When the (11-20) surface of RbK2Bi [P-6m2] (9.3 Å film) is calculated with HISS+SOC (remark: doubtful: the gap is so narrow that the bands may be crossed or inverted), the calculated smallest valence-to-conduction band gap at the same k-point is 0.116 eV.

When Cs2AgNbS4 [Fddd] is calculated with HISS+SOC, the calculated smallest valence-to-conduction band gap at the same k-point is 3.683 eV.